First-principles data

compound & system & functional & remark & magnetic moment within the SiO's atomic spheres (at 6.51 fs) [μB] & magnetic moment within the SiO's atomic spheres (at 13.8 fs) [μB] & magnetic moment within the SiO's atomic spheres (at 22.59 fs) [μB] & magnetic moment within the SiO's atomic spheres (at 36.09 fs) [μB] & magnetic moment within the SiO's atomic spheres (at 54.09 fs) [μB] & magnetic moment within the SiO's atomic spheres (at 87.09 fs) [μB] \\
\hline
Si0.5Ge0.5(100)-(2×1) with one H per dimer atom plus 19.6 additional O per nm² & recoil ejection of SiO from the surface, kick along the outward normal to the group SiO as a whole with ligands that it shared with its neighbours, which has 2 Si-O, 1 Si-Ge and 1 O-Si bonds to the surface and whose Si lies 4.75 Å below the highest atom, 1.22 nm² cell at 0 K, one trajectory after a recoil of 16.37 eV & r2SCAN molecular dynamics & may be off, as the trajectory didn't conserve energy well & 0.00 & 0.00 & 0.00 & 0.00 & 0.00 & 0.00 \\